Computed values

PBEsol gives a Sr atom occupying a Th lattice site in Tc2ThSi2 [I4/mmm] ((001) biaxial strain ε∥ = +1.6% (ordered-cell indexing), 1 of 5 sublattice sites) an a-axis length of 4.259 Å, a unit-cell edge length c of 9.700 Å, a mean distance between the dopant and its 18 nearest neighbours of 3.296 Å and a relative change in volume per atom of 0.687 %.

PBE+D3(BJ) gives a Hg atom occupying an Al lattice site (site 2 of 3) in AlBN2 [Cm] (1 in every 9 substituted) an a-axis length of 9.422 Å, a b-axis length of 2.791 Å, a unit-cell edge length c of 8.286 Å, a mean distance between the dopant and its 4 nearest neighbours of 2.172 Å and a relative change in volume per atom of 2.299 %.